tetragonal WSi2 (tungsten silicide) in I4/mmm, No. 139, Si_W-V_W pair by RPBE (remark: not checked against measurements; may not be converged with the cell's size) => binding energy (positive if they attract) (W vacancy and Si on W's site) 0.36 eV